DFT results

* monoclinic SrPt$_2$InSb(010) surface (P2$_1$/m), 6.8 Å thick layer: TM vacuum work function 3.81 eV
* rhombohedral CaTaN$_2$(10$\bar{1}$0) surface (R$\bar{3}$m), 5.4 Å thick layer: r2SCAN+SOC surface energy per unit area 2.00 J m⁻²
* monoclinic Rb$_4$Na$_2$BiAs (C2/m): MACE-MPA-0 (machine-learned potential) Hill-averaged shear modulus G$_H$ 6.22 GPa, polycrystalline Young's modulus (Hill) 15.38 GPa, Γ-point frequency of the computational cell's topmost phonon branch 141.9 cm^-1, energy relative to the composition-weighted average of Rb$_2$NaBi and Rb$_2$NaAs in their P63/mmc forms 9.154 meV/atom, ν (Hill average) 0.236, speed of sound (longitudinal, polycrystalline) 2.329 km/s
* triclinic MgSb$_2$P$_2$O$_{10}$ (P1), substitutional carbon on the phosphorus site (C$_\text{P}$) (site 1 of 2), 1 in every 6 substituted: HSE06 computed largest E$_g$ near the Fermi energy 1.621 eV, computed HOMO-LUMO gap 1.161 eV, total magnetization of the cell 1 μ_B